{"formula": "tetragonal Cu2ZnO4", "sg": "I4_1/amd, No. 141", "case": "temperature: 300", "xc": "r²SCAN", "c-axis lattice thermal conductivity at 300 K from the Boltzmann transport equation with r2SCAN [W/mK]": 7.01}